Calculated properties

## monoclinic Sr4SiSe2 (P21/m)
DFT (r2SCAN) results
magnetic moment: 0.00 μB per atom

## triclinic C42H22O2N6S8 (P-1), gap: HSE06, wavelength: 589, thickness: 500
r²SCAN with independent particles and HSE06's gap, at long wavelengths results
long-wave refractive index by independent particles: 2.26
long-wave birefringence by independent particles: 1.223

## trigonal ZnW2O5 (P3m1)
DFT (r2SCAN) results
density: 9.61 g/cm³
energy above competing phases: 19 meV/atom
cohesive energy: 5.94 eV/atom
states at Fermi level: 0.05 per eV per atom

## BeCN2 (Pnma)
DFT (r2SCAN) results
formation energy: -0.55 eV per atom

## monoclinic aluminum metaborate (C2/c)
DFT (r2SCAN) results
volume: 7.3 Å³ per atom

## triclinic Ir5Bi (P-1)
DFT (r2SCAN) results
formation energy: 0.04 eV per atom

## monoclinic BaSr2MoSe6 (P2)
DFT (r2SCAN) results
volume: 29.3 Å³ per atom

## orthorhombic BaCaS2 (Pmmn)
DFT (r2SCAN) results
density: 3.57 g/cm³
energy above competing phases: 63 meV/atom
cohesive energy: 4.89 eV/atom

## Ti5Mn4Ga (P4/mmm)
DFT (PBEsol) results
computed band gap: 0.00 eV

## monoclinic CaSi2Sb (C2/m)
DFT (r2SCAN) results
density: 3.50 g/cm³
energy above competing phases: 227 meV/atom
cohesive energy: 3.81 eV/atom
states at Fermi level: 0.14 per eV per atom

## rhombohedral Zn2AuInO4 (R-3m)
DFT (r2SCAN) results
remark: the crystal is unstable
energy to give off solid Zn: 2.89 eV per Zn atom

## Al2B5 (C2/m)
DFT (r2SCAN) results
density: 2.91 g/cm³
energy above competing phases: 28 meV/atom
cohesive energy: 5.48 eV/atom
states at Fermi level: 0.14 per eV per atom

## trigonal CsNaPbF6 (P312)
r²SCAN+rVV10 results
shear modulus: 7 GPa
Young's modulus: 20 GPa

## orthorhombic MgSn5N4 (Pmm2)
r²SCAN+rVV10 results
volume: 22.9 Å³ per atom

## monoclinic SrZnTe2 (Cc)
DFT (r2SCAN) results
magnetic moment: 0.00 μB per atom

## triclinic BaLaMnF7 (P-1)
r²SCAN+U results
remark: the magnetic order is undecided
largest atomic moment: 4.21 μB
magnetisation: 0.38 T
lead of parallel spins over the best other order: 0.0 meV per magnetic atom

## NiSi2Sb (P3m1)
r²SCAN+rVV10 results
computed band gap: 0.00 eV

## trigonal Hf4VC3S2 (P-3m1)
DFT (PBEsol) results
largest atomic moment: 0.95 μB
magnetisation: 0.00 T
size of the spin polarisation at Fermi level: 0.00 %
lead of parallel spins over the best other order: -22 meV per magnetic atom

## Cs6CdTl6Sn6 (R-3)
DFT (r2SCAN) results
volume: 41.8 Å³ per atom

## orthorhombic Cr4CH2 (Pbam)
DFT (r2SCAN) results
volume: 8.8 Å³ per atom

## monoclinic NaSrCd2GeBi (P21/m)
r²SCAN+rVV10 results
bulk modulus: 42 GPa

## cubic Fe10AlB3 (Fm-3m)
PBEsol+DMFT at 600 K with a fixed double counting results
magnetic ions' share of the states at the poorer edge of the gap by DMFT, taken as 0 if there is no gap or a wide band sets it: 0.00 %

## orthorhombic CuCoVO4 (Cmcm)
r²SCAN+U+rVV10 results
formation energy: -1.68 eV per atom

## monoclinic GeIrF8 (C2/c)
r²SCAN+rVV10 results
formation energy: -2.08 eV per atom

## YInW2N6 (Pmmm)
DFT (r2SCAN) results
magnetic moment: 0.00 μB per atom

## tetragonal CuHgO2 (I41/a)
DFT (r2SCAN) results
formation energy: -0.54 eV per atom

## orthorhombic AuAsO3 (Pnna)
DFT (r2SCAN) results
volume: 20.0 Å³ per atom

## tetragonal HgAu2In4Te8 (P-42m)
DFT (r2SCAN) results
volume: 35.3 Å³ per atom

## TiIn2Sn (Pmma)
DFT (r2SCAN) results
formation energy: -0.18 eV per atom

## Mn3CuGa2 (P-3m1)
DFT (r2SCAN) results
formation energy: -0.14 eV per atom

## monoclinic K3AlGe2Ta4O17 (C2/m)
DFT (r2SCAN) results
shear modulus: 137 GPa
Young's modulus: 337 GPa

## monoclinic Zr3Mo2Co2Si2 (P21)
DFT (r2SCAN) results
volume: 16.2 Å³ per atom